First-principles data

Within hybrid DFT (HSE06), Cd1 Na4 P2 (R-3m, rhombohedral) is found to have a formation energy of -0.4 eV per atom.
Within hybrid DFT (HSE06), CuScS2 (R-3m) is found to have a formation energy of -1.4 eV per atom.